According to r2SCAN, the (221) surface of Sc3BO6 (Cmc21) has a surface energy of 1.24 J/m².
According to r2SCAN, Sr₅CuNb₃₆O₉₆ (P1) has a formation energy of -2.92 eV per atom.
At the an optimally tuned hybrid with spin-orbit coupling level, Ca₂BiScO₆ (P2₁/c) shows a computed band gap of 4.53 eV.
At the PBEsol level, Mg₃Au₆In (P2₁/m) shows a formation energy of -0.43 eV per atom.